Q: What does PBEsol give for a neutral Li vacancy in Ba2LiOsO6 [Fm-3m] (40-atom cell)?
A: The density of states within about 0.4 eV of the Fermi energy is 0.457 states/eV per atom.

Task: estimate the N12 result for a vanadium-on-chromium substitution in tetragonal Sc2CrIr5B2 (scandium chromium iridium boride) [P4/mbm] (1 out of 4).
Answer: density of states within about 0.4 eV of the Fermi energy 0.505 states/eV per atom, spin polarization near the Fermi level 43.74 % and maximum local spin moment 2.529 μ_B

Task: estimate the HSE06 result for a neutral Va_In center in orthorhombic RuIn2BiO8 (ruthenium indium bismuth oxide) [Cmmm] (24 atoms/cell).
Answer: density of states within about 0.4 eV of the Fermi energy 0.045 states/eV per atom, spin polarization near the Fermi level -27.94 %, net μ_spin per cell 1 μ_B and maximum local spin moment 0.639 μ_B

Q: What does r2SCAN give for monoclinic TiNbSe4 (titanium niobium selenide) [C2/m]?
A: The density of states within about 0.4 eV of the Fermi energy is 0.420 states/eV per atom.

Q: What does HSE06 give for Cu substituting for Zn in AgZn2Ga [P4/mmm] (1 in 16) (remark: doubtful: the k-mesh, or the interpolation on it, may be too coarse)?
A: The density of states within about 0.4 eV of the Fermi energy is 0.222 states/eV per atom.

Q: What does MS-PBEl give for trigonal Zr8In2C3N3 [P-3m1]?
A: The density of states within about 0.4 eV of the Fermi energy is 0.257 states/eV per atom.

Task: estimate the HSE06 result for a neutral Al interstitial in Ba3Au4Al4 [I-42m] (33-atom cell).
Answer: density of states within about 0.4 eV of the Fermi energy 0.431 states/eV per atom

Task: estimate the BEEF-vdW result for Y2Co12P7 [P-6].
Answer: density of states within about 0.4 eV of the Fermi energy 0.699 states/eV per atom, spin polarization near the Fermi level -18.20 % and maximum local spin moment 0.969 μ_B

Task: estimate the PBEsol result for Ag substituting for Mg (12-fold site) in Mg9LaGa3 [P-1] (1 in 18).
Answer: density of states within about 0.4 eV of the Fermi energy 0.393 states/eV per atom

Q: What does SOGGA11 give for tetragonal Mg2Pt9Ag intermetallic [P4/mmm]?
A: The density of states within about 0.4 eV of the Fermi energy is 0.781 states/eV per atom.

Q: What does HSEsol give for a Cd_Pd center (8-fold site) in trigonal Mg3Pd4Al2 intermetallic [P-3m1] (1 out of 16)?
A: The density of states within about 0.4 eV of the Fermi energy is 0.279 states/eV per atom.

Q: What does HISS give for a Nb_Ti center in cubic Laves phase TiCr2 (1 out of 8)?
A: The density of states within about 0.4 eV of the Fermi energy is 0.349 states/eV per atom.

Q: What does r²SCAN-L give for a Lu_Cr center (14-fold site) in cubic chromium (Cr) [Pm-3n] (12.5% Lu-doped)?
A: The density of states within about 0.4 eV of the Fermi energy is 1.162 states/eV per atom.

Task: estimate the r²SCAN+rVV10 result for a Li_Al center in B2 IrAl (1 out of 16).
Answer: density of states within about 0.4 eV of the Fermi energy 0.106 states/eV per atom

Q: What does r2SCAN give for a Pb_Hf center (3-fold site) in trigonal Sc2Hf3N4 (scandium hafnium nitride) [P-3m1] (1 out of 12)?
A: The density of states within about 0.4 eV of the Fermi energy is 0.266 states/eV per atom.

Q: What does r²SCAN+D3(BJ)-ATM give for Te substituting for P (4-fold site) in Sr2Pd4P3 [I-4m2] (1 in 15)?
A: The density of states within about 0.4 eV of the Fermi energy is 0.373 states/eV per atom.

Task: estimate the HSE06 result for PdCu2Zn3 [P4/mmm].
Answer: density of states within about 0.4 eV of the Fermi energy 0.247 states/eV per atom

Task: estimate the r2SCAN result for tetragonal MgCu2SnTe4 (magnesium copper tin telluride) [P-42m] (remark: doubtful: the average over energy may be far from the value at the Fermi level itself, and can even change the other way).
Answer: density of states within about 0.4 eV of the Fermi energy 0.206 states/eV per atom

Q: What does r2SCAN give for an Au_Pt center (6-fold site) in monoclinic Ba3Pt7Ga2 intermetallic [C2/m] (1 out of 21)?
A: The density of states within about 0.4 eV of the Fermi energy is 0.361 states/eV per atom.

Task: estimate the LDA result for a B_N center in tetragonal calcium nickel nitride (CaNiN) [P4_2/mmc] (1 out of 8).
Answer: density of states within about 0.4 eV of the Fermi energy 0.436 states/eV per atom

Task: estimate the r2SCAN result for a Zr_Nb center in trigonal NbMo2CrC2 (niobium molybdenum chromium carbide) [P3m1] (1 out of 4) (remark: doubtful: the average over energy may be far from the value at the Fermi level itself, and can even change the other way).
Answer: density of states within about 0.4 eV of the Fermi energy 0.552 states/eV per atom

Task: estimate the r²SCAN+SOC result for rhombohedral Ti2InN (titanium indium nitride) [R3m].
Answer: density of states within about 0.4 eV of the Fermi energy 0.504 states/eV per atom

Q: What does PBEsol give for hexagonal HfRe2 intermetallic [P6_3/mmc]?
A: The density of states within about 0.4 eV of the Fermi energy is 0.857 states/eV per atom.

Task: estimate the HSE06 result for cubic Fr2KAgF6 (francium potassium silver fluoride) [Fm-3m] (remark: doubtful: the average over energy may be far from the value at the Fermi level itself, and can even change the other way).
Answer: density of states within about 0.4 eV of the Fermi energy 0.552 states/eV per atom

Task: estimate the r²SCAN+SOC result for a Mo_Ti center (5-fold site) in orthorhombic Ti4N3 (titanium nitride) [Cmmm] (1 out of 16).
Answer: density of states within about 0.4 eV of the Fermi energy 0.482 states/eV per atom

Task: estimate the PBEsol result for monoclinic SrHf14Si9 (strontium hafnium silicide) [Cm] (dopants close together).
Answer: density of states within about 0.4 eV of the Fermi energy 0.523 states/eV per atom

Task: estimate the PBEsol result for a Ti_Al center (site 1 of 3) in hexagonal WAl5 intermetallic [P6_322] (1 out of 40).
Answer: density of states within about 0.4 eV of the Fermi energy 0.233 states/eV per atom

Task: estimate the AM05+SOC result for a Re_Mo center in tetragonal HfMoSb (hafnium molybdenum antimonide) [I4/mmm] (25% Re-doped).
Answer: density of states within about 0.4 eV of the Fermi energy 0.458 states/eV per atom

Task: estimate the LDA result for an In_Sn center (next to 1 Ge and 3 Sn) in trigonal Sn5Ge7 (tin germanide) [P3] (1 out of 15).
Answer: density of states within about 0.4 eV of the Fermi energy 0.138 states/eV per atom

Task: estimate the r2SCAN result for a Sr_Ca center in tetragonal Ba2CaMg3 intermetallic [P4/mmm] (1 out of 4).
Answer: density of states within about 0.4 eV of the Fermi energy 0.906 states/eV per atom

Q: What does PBEsol give for a neutral Va_Ga center in trigonal MnRh3Ga2 intermetallic [P-3m1] (36 atoms/cell)?
A: The density of states within about 0.4 eV of the Fermi energy is 0.499 states/eV per atom, the spin polarization near the Fermi level is 44.08 %, the net μ_spin per cell is 24.94 μ_B and the maximum local spin moment is 3.549 μ_B.

Task: estimate the r²SCAN+D3(BJ)-ATM result for a Lu_La center (12-fold site) in monoclinic La3PdCu3 intermetallic [C2] (1 out of 15).
Answer: density of states within about 0.4 eV of the Fermi energy 0.768 states/eV per atom